Calculated properties

Task: estimate the DFT (PBEsol) result for cubic Cu₃V in Pm-3m, #221 (in the VIr₃ lattice) (remark: without LO-TO splitting).
Answer: maximum zone-center phonon frequency (no LO-TO splitting) 209 cm-1